We ran r²SCAN on V(Al) (q = 0) in hexagonal SrAl2As2 [P63/mmc] (Al-rich) and found that its defect formation energy without geometry optimisation is 2.81 eV.
When the (110) facet of monoclinic NiSb2F8 [C2/c] (2 F termination above Sb) is calculated with r²SCAN+U, the on-site magnetic moment μ of the outermost Ni atoms is 1.74 μB.
When the (10-1) facet of monoclinic LaAu2(SO4)4 [C2/m] (2 O termination above 2 O, 2 O and 2 S, from the bulk band edges) is calculated with HSE, the valence band maximum below the vacuum level is 8.01 eV.
We ran r²SCAN on the (001) facet of tetragonal BaRhGe3 [I4mm] (Ba termination above Ge and, on the other side, Rh termination above 2 Ge) and found that its average surface energy of the two slab faces is 1.04 J/m^2 and its mean tensile surface stress averaged over in-plane directions is 0.9 N/m.
When the (0001) facet of hexagonal Mg2AuAl [P63/mmc] (Mg termination above AuAl) is calculated with r²SCAN, the surface formation energy is 0.84 J/m^2.
When Li(Ca) in monoclinic CaAlTaO5 [C2/c] is calculated with r²SCAN with HSE06 band edges, the no. of unpaired electrons for defect charge +2 is 1, the no. of unpaired electrons for defect charge +1 is 0.00, the no. of unpaired electrons for defect charge 0 is 1 and the no. of unpaired electrons for defect charge -1 is 0.00.
We ran r²SCAN on the (010) facet of orthorhombic germanium dioxide [Pna21] (O termination above Ge, O and O) and found that its position of filled surface states above the valence band edge is 1.58 eV and its half the trace of the surface stress tensor (tensile positive) is 0.4 N/m.
When the (11-21) surface of YbPdPb [P-62m] (ending in half a plane of Pd over Pb) is calculated with r²SCAN, the work function is 3.87 eV.
We ran r²SCAN on the (10-10) surface of DyZn5 [P6/mmm] (ending in Zn over 2 Zn and, on the other side, ending in DyZn over Zn) and found that its average surface energy of the two slab faces is 1.35 J/m^2 and its mean tensile surface stress averaged over in-plane directions is 0.9 N/m.
When a random substitutional alloy of V3Ge0.25Al0.75 [Pm-3n] is calculated with r²SCAN, the formation energy from the elements is -0.23 eV per atom.
We ran r²SCAN+rVV10 on the (201) facet of guanajuatite (bismuth selenide) (Se termination above Bi) and found that its surface formation energy is 0.34 J/m^2.
When the (0001) facet of kagome iron monostannide (half a plane of Sn termination above Fe3Sn) is calculated with r²SCAN, the half the trace of the surface stress tensor (tensile positive) is 2.4 N/m.